Computed values

Calculations on Nb2CoP [P21/m] with r²SCAN yield a modulus of elasticity in shear of 119 GPa, a Young's modulus of 304 GPa, a Poisson ratio of 0.27, a density ρ of 7.93 g cm⁻³, a bulk modulus −V(∂P/∂V) of 224 GPa and a Ranganathan–Ostoja-Starzewski anisotropy index of 0.23.
Calculations on CaMn(PO4)2 [P-3] with r2SCAN+U yield a modulus of elasticity in shear of 44.9 GPa, a Young's modulus of 111 GPa, a Poisson ratio of 0.24, a density ρ of 3.53 g cm⁻³, a bulk modulus −V(∂P/∂V) of 70.5 GPa and a Ranganathan–Ostoja-Starzewski anisotropy index of 0.48.
With r²SCAN, we obtain for V6Rh5Pt [Immm] a modulus of elasticity in shear of 110 GPa, a Young's modulus of 282 GPa, a Poisson ratio of 0.28, a density ρ of 10.3 g cm⁻³, a bulk modulus −V(∂P/∂V) of 216 GPa and a Ranganathan–Ostoja-Starzewski anisotropy index of 1.0.
With r2SCAN+rVV10, we obtain for C3H6BiN9O [P21/c] a modulus of elasticity in shear of 9.9 GPa, a Young's modulus of 25.5 GPa, a Poisson ratio of 0.29, a density ρ of 2.92 g cm⁻³, a bulk modulus −V(∂P/∂V) of 20.3 GPa and a Ranganathan–Ostoja-Starzewski anisotropy index of 0.82.